Simulation summary

We ran BLYP on tetragonal AlO<sub>2</sub>SSb in P4mm, tetragonal and found that its theoretical direct gap E<sub>g</sub>,dir is 2.643 eV. We ran r2SCAN+SOC on InAl4Sb3As2 in R3m and found that its theoretical direct gap E<sub>g</sub>,dir is 0.652 eV. We ran DD-r2SCANH on orthorhombic ordered In<sub>0.5</sub>Al<sub>0.5</sub>N in Pmn2<sub>1</sub>, orthorhombic (+0.8% uniaxial strain along [010]) and found that its theoretical direct gap E<sub>g</sub>,dir is 2.484 eV. In experiments on In0.5Al0.5N (alloy, wurtzite, P63mc), the optical gap is 2.56 eV (film, sputtered on sapphire, degenerate n-type 10^20-10^21 cm-3, Burstein-Moss shifted). We ran mTASK on trigonal LiSrTlCl<sub>6</sub> (lithium strontium thallium chloride) in P312, trigonal and found that its theoretical direct gap E<sub>g</sub>,dir is 3.067 eV.